Computed values

r²SCAN predicts that sodium tungsten oxide (Na4WO5) (P-1) has a net magnetization of 0.00 Bohr magnetons per atom.
rev-vdW-DF2 gives magnesium zinc chloride (MgZn2Cl6) (I2_12_12_1) a net magnetization of 0.00 Bohr magnetons per atom.
r2SCAN+rVV10 predicts that SiSe (Cmcm) has a net magnetization of 0.00 Bohr magnetons per atom.
r2SCAN+rVV10 predicts that B2 PtAl (Pm-3m) has a net magnetization of 0.00 Bohr magnetons per atom.
r2SCAN+rVV10 gives LaH4 (lanthanum tetrahydride) (I4/mmm) a net magnetization of 0.00 Bohr magnetons per atom.
r2SCAN+rVV10 gives Tl3BH4Br2 (Cmcm) a net magnetization of 0.00 Bohr magnetons per atom.
r2SCAN+U gives nickel manganese oxide (Ni3MnO4) (Cmmm) a net magnetization of 0.00 Bohr magnetons per atom.
r²SCAN predicts that Sc2Sr3O5Cl2 (I4/mmm) has a net magnetization of 0.00 Bohr magnetons per atom.
r²SCAN predicts that BeCl2O4 (C2) has a net magnetization of 0.00 Bohr magnetons per atom.
PBEsol predicts that AcOCl (actinium oxychloride) (P4/nmm) has a net magnetization of 0.00 Bohr magnetons per atom.
r2SCAN+rVV10 predicts that sodium barium silver selenide (Na2BaAg2Se3) (P4mm) has a net magnetization of 0.00 Bohr magnetons per atom.
r2SCAN+rVV10 predicts that Ca(SCN)2 (calcium thiocyanate) (P2_1/c) has a net magnetization of 0.00 Bohr magnetons per atom.